First-principles data

DFT-HSE06 predicts that Au8 Ga2 Mg1 in P-1, no. 2 has a calculated electronic band gap of 0.00 eV. DFT-HSE06 gives Ag1 Br6 Cr1 Na1 in P312, no. 149 a calculated electronic band gap of 0.00 eV. DFT-HSE06 predicts that Ce3 Cs3 S8 Sn1 in R-3m, no. 166 has a calculated electronic band gap of 0.74 eV. DFT-HSE06 gives V2O3F3 in P1 a calculated electronic band gap of 2.41 eV. DFT-r2SCAN gives Li4ZnF7 in Cm a calculated electronic band gap of 0.00 eV. DFT-HSE06 predicts that Fe2P2O7·2H2O in P21/c, no. 14 has a calculated electronic band gap of 4.08 eV. r2SCAN+rVV10 predicts that C13H8BBr9N6Pd in P-1, no. 2 has a calculated electronic band gap of 3.01 eV. DFT-r2SCAN gives Ir1 Si1 Y2 in P21/m, no. 11 a calculated electronic band gap of 0.00 eV.